formula	system	method	remark	result
clean tungsten (110) surface	H2 adsorbed on a full inhibitor layer of diethyl sulfide (bound by Et2S → C2H5S* + C2H5*; 2.7 per nm²), surface cell area 1.48 nm²	r²SCAN+rVV10	the reference surface relaxed to a lower form	closest H···H contact between the adsorbed molecule and the surface 2.65 Å; net QTAIM (Bader) charge of the adsorbed species 0.00 e
H-capped silicon (100)-(2×1) surface, one H on each atom of the dimers	H2 adsorbed on a full inhibitor layer of butylphosphonic acid (bound by BuPO3H2 + H* → PC4H10O3* + H2; 5.1 per nm²), surface cell area 1.18 nm²	r²SCAN+rVV10	-	closest H···H contact between the adsorbed molecule and the surface 2.63 Å